First-principles data

2H-MoSe2:Tc (P63/mmc, [Tc] = 6.7×10²⁰ cm⁻³, 4.17% of Mo sites), bulk layered crystal, periodic array of neutral dopants, at the undoped r2SCAN+rVV10 lattice, site symmetry mm2
functional: r2SCAN+rVV10
remark: not checked against measurements; another form is close in energy, and other methods may prefer it
⟨dNN⟩ around Tc: 2.507 Å
length of the shortest bond to technetium: 2.472 Å
maximum nearest-neighbour distance of Tc: 2.525 Å
deviation of the technetium position from the ideal site: 0.15 Å
magnetic moment per impurity atom: 1 Bohr magnetons
average bond length of the replaced host atom before doping: 2.530 Å